DFT results

Calculations on Fe6In2SnPb3 (space group Imm2) (at 6 GPa) with r2SCAN+rVV10 (remark: not the ground state) yield a calculated band gap E_g of 0.0 eV.

With PET-OMat-S+D3(BJ) (machine-learned potential), we obtain for LiVRhTl (space group F-43m, #216) (in the unit cell of LiTaRhTl) a Hill shear modulus of 11.12 GPa, a Hill Young's modulus E_H of 32.04 GPa, an elastic tensor component C11 of 115.3 GPa, an elastic tensor component C12 of 76.89 GPa, an elastic tensor component C44 of 7.58 GPa and a Poisson's ratio (Hill) of 0.441.